the gas-phase reaction Te(NEt2)2 + H2O → Te(NEt2)(OH) + HNEt2 by ωB97M-V//PBE0-D3(BJ) (remark: not checked against measurements; the barrier from the reactants' complex may be much higher) → H_TS − ΣH(separated reactants) at 298 K, one step 32.9 kJ/mol, ΔG^‡ at 298 K, 1 bar for one step, referenced to isolated reactants 80 kJ/mol, ΔG^‡ at 500 K, 1 bar for one step, referenced to isolated reactants 112 kJ/mol, ΔG^‡ at 700 K, 1 bar for one step, referenced to isolated reactants 144 kJ/mol
bare NiSi(010), in the setting Pnma, whose b is the shortest axis, surface Ni atom (bonded to H and 5 Si, and to Si of the adsorbate; 0.2 Å above the adsorbate-free surface's top heavy atom) beside reacted SiH4 (split into SiH3 (on Ni and Si) and H (on Si)), coverage 0.89 per nm² by RPBE ΔSCF on r2SCAN+rVV10 geometries (remark: its lab check passed, but had no case like this; the thin slab distorts; the surface is metastable, as it has a lower form; other products may be lower) → ΔBE(Ni 2p3/2) vs. the substrate peak -0.53 eV
D022 TaPd3 (space group I4/mmm) by PBEsol (remark: not checked against measurements) → Sharvin conductance per unit area through the (001) plane 0.461 ×10¹⁵ S/m², Sharvin conductance per unit area through the (100) plane 0.505 ×10¹⁵ S/m², Sharvin conductance per unit area through the (110) plane 0.544 ×10¹⁵ S/m², Sharvin conductance per unit area through the (101) plane 0.493 ×10¹⁵ S/m², Sharvin conductance per unit area through the (111) plane 0.533 ×10¹⁵ S/m², orientation-averaged ballistic conductance per unit area 0.504 ×10¹⁵ S/m²
SiCl2OC(CH3)(CHC(CH3)(O))* → acac* + SiCl2* on the Si-terminated CoSi2(111) surface, acac: acetylacetonate by RPBE//rev-vdW-DF2 (remark: not checked against measurements) → reaction energy with each species adsorbed separately -0.04 eV